| Formula | Symmetry | Theory | Remark | Result |
|---|---|---|---|---|
| monoclinic AsP$_{3}$Se$_{6}$ | Cm | PET-OMat-S+D3(BJ) (machine-learned potential) | doubtful: the cell and its end members may not have kept one structure | P$_{2}$Se$_{3}$–As$_{2}$Se$_{3}$ mixing energy (C2/m endmembers as reference) 5.412 meV per atom |
| triclinic CdPb$_{2}$Sn$_{3}$Te$_{5}$S | P1 | r²SCAN | - | calculated electronic band gap 0.00 eV |
| cubic TiMnFeCo | F$\bar{4}$3m | vdW-DF-C09 | doubtful: it includes the strain energy of another functional's geometry | heat of formation -0.19 eV/atom |
| monoclinic MoW$_{3}$S$_{4}$Se$_{4}$ | Pm | HSE06+D3 | - | volumetric mass density 7.925 g/cc; mean nearest-neighbor separation 2.426 Å; a-axis lattice constant 5.534 Å; unit-cell parameter b 3.203 Å; c lattice constant 12.90 Å; conventional unit cell angle β 90.06 degrees |